Calculations on ordered In0.5Al0.5P0.5Sb0.5 (space group P21/m) with r2SCAN meta-GGA yield a formation energy from the elements of -0.15 eV atom⁻¹.

Calculations on monocalcium aluminate (CaAl2O4) (space group Fd-3m) with DFT-LDA (remark: doubtful: it includes the strain energy of another functional's geometry) yield a formation energy from the elements of -3.31 eV atom⁻¹. As measured, CaAl2O4 (P21/c) has a formation enthalpy of -2321.3 kJ/mol (298 K).

With GGA-PBEsol, we obtain for BaCdPdSc (space group R3m) a formation energy from the elements of -0.37 eV atom⁻¹.

With GGA-PBEsol, we obtain for MgPd6Y (space group P4/mmm) a formation energy from the elements of -0.65 eV atom⁻¹.